AlP (F-43m) with C on 6.25% of the Al sites (1.5×10²¹ cm⁻³), periodic array of neutral dopants, at the undoped r2SCAN lattice, no spin-orbit coupling | HSE06 on r2SCAN geometries (remark: not checked against measurements) | C share of the CB edge 3.9 % | minority-minus-majority spin splitting of the conduction band minimum (CBM) 0.075 eV